| Crystal | Symmetry | System | Method | Result |
|---|---|---|---|---|
| monoclinic BiSbS3 | P21/m, No. 11 | atomically thin sheet, 1 layer | PBE+D3(BJ) | energy of formation -0.36 eV per atom |
| rhombohedral Li2Na2TeSe | R3m, No. 160 | neutral v_Te, 24-atom cell, from the pure elements | SevenNet-l3i5 (machine-learned potential) | defect formation energy 2.33 eV |
| spinel Al2MgSe4 | - | - | DFT-PBEsol | density 4.236 g/cm³; mean distance to the nearest neighbour 2.547 Å; lattice constant a 10.73 Å; mean distance from Mg to its 4 nearest neighbours 2.539 Å |
| BiSb7 | R3m | neutral Sb vacancy (site 1 of 3), 32-atom cell, Sb-rich | PET-MAD-S 1.6 (machine-learned potential) | defect formation energy 1.52 eV |